Simulation summary

## Si(100)-(2×1), with one F on each dimer atom, etch step (*Ge)2(*GeF)SiF + HF(g) → (*Ge)(*GeF)SiF2 + *GeH (HF breaking the Si-Ge back bond; Ge in place of three of the site's Si neighbours), 1.18 nm² cell
HSE06-D3(BJ)//r²SCAN+rVV10 results
remark: not checked against measurements
energy of adsorption before reaction (negative = favourable): -0.31 eV
ΔE (separated reactants → product): -0.47 eV

## α-cristobalite SiO2(101) with single silanols (one OH per surface Si) at 4.9 per nm², reaction O-SiMe3* + InMe3 → O-InMe2* + SiMe4 (inhibitor's displacement; following O-H* + SiMe3(NMe2) → O-SiMe3* + HNMe2; the grafted Si is bonded to one O of the surface), 1.63 nm² simulation cell
HSE06-D3(BJ)//r²SCAN+rVV10 results
remark: not checked against measurements
ΔE_ads before reaction (negative if bound): -0.99 eV
reaction energy from separated reactants to separated products: -0.16 eV
E(adsorbed products) − E(separated reactants), before desorption: -0.71 eV
E_des of the gaseous product: 0.55 eV